one additional B atom incorporated in an amorphous MoN matrix, average over structural models, each at its lowest-energy site
functional: r²SCAN
remark: a learned potential made the glass
distance from B to the nearest host atom: 1.44 Å
coordination number of B: 6.7